Formula, Symmetry, Case, Method, Remark, Result, lab value
γ-CuTi, -, -, LDA (VWN), -, mean density of states in a window of roughly ±0.2 eV centred on EF 0.600 states/eV per atom; average Fermi velocity 3.855 10⁵ m/s, -
cubic LaZn, Pm-3m, -, PBEsol, -, mean density of states in a window of roughly ±0.2 eV centred on EF 0.997 states/eV per atom; average Fermi velocity 4.431 10⁵ m/s; G_VRH 27.27 GPa; Young's modulus (Voigt–Reuss–Hill average) 69.90 GPa; single-crystal elastic constant C11 73.99 GPa; single-crystal elastic constant C12 42.99 GPa, -
monoclinic CuPd2Sn, P21/m, with the lattice vectors of Ag2CuSn, PBEsol, -, mean density of states in a window of roughly ±0.2 eV centred on EF 0.408 states/eV per atom, -
cubic palladium, Fm-3m, -, LAK, -, mean density of states in a window of roughly ±0.2 eV centred on EF 2.186 states/eV per atom; average Fermi velocity 2.629 10⁵ m/s, -
CoNi3B2, Fmm2, +2% uniaxial strain along [001], WC, -, mean density of states in a window of roughly ±0.2 eV centred on EF 0.755 states/eV per atom; spin polarisation in the vicinity of the Fermi level -15.19 %; maximum spin magnetic moment on a single atom 0.512 Bohr magnetons, -
Sr2NbTiO6, P4/mmm, +1.5% shear strain between [110] and [001], AM05, -, mean density of states in a window of roughly ±0.2 eV centred on EF 0.199 states/eV per atom, -
orthorhombic Cl5Hf2SiSr2, Immm, -, PBE, doubtful, mean density of states in a window of roughly ±0.2 eV centred on EF 0.242 states/eV per atom, -
tetragonal AlLa2O6Ru, P4/mmm, -, LAK, -, mean density of states in a window of roughly ±0.2 eV centred on EF 0.357 states/eV per atom, -
HfTaSi2, Cmmm, -, PBE, -, mean density of states in a window of roughly ±0.2 eV centred on EF 0.495 states/eV per atom; average Fermi velocity 5.238 10⁵ m/s, -
rhombohedral Ga2GeTe4, R-3m, -, r2SCAN+rVV10, -, mean density of states in a window of roughly ±0.2 eV centred on EF 0.350 states/eV per atom, -
rhombohedral CuMgSe2, R3m, -2% uniaxial strain parallel to [0001], r2SCAN, -, mean density of states in a window of roughly ±0.2 eV centred on EF 0.601 states/eV per atom; average Fermi velocity 3.545 10⁵ m/s, -
ZrTaGe2Si2, C2, -, r2SCAN, -, mean density of states in a window of roughly ±0.2 eV centred on EF 0.239 states/eV per atom, -
body-centered cubic tantalum, -, -, LDA+SOC, -, mean density of states in a window of roughly ±0.2 eV centred on EF 1.378 states/eV per atom; average Fermi velocity 5.931 10⁵ m/s, -
L12 MnPt3, Pm-3m, at 6 GPa, PBEsol, -, "mean density of states in a window of roughly ±0.2 eV centred on EF 0.801 states/eV per atom; average Fermi velocity 4.114 10⁵ m/s; spin polarisation in the vicinity of the Fermi level 31.31 %; maximum spin magnetic moment on a single atom 3.645 Bohr magnetons; isotropically averaged Drude plasma energy 6.258 eV; bulk resistivity × MFP, directional mean 7.421 10⁻¹⁶ Ω m²", "MnPt3 (Cu3Au type, Pm-3m) at ambient pressure: ordered moment 3.64 μB (for Mn, ordered state)"
NiCu, P-6m2, -, PBE+SOC, doubtful, mean density of states in a window of roughly ±0.2 eV centred on EF 0.827 states/eV per atom; maximum spin magnetic moment on a single atom 0.000 Bohr magnetons, -
tetragonal AlGaTi2, P4/mmm, +1.5% uniaxial strain parallel to [110], rVV10, -, mean density of states in a window of roughly ±0.2 eV centred on EF 0.829 states/eV per atom; average Fermi velocity 3.473 10⁵ m/s, -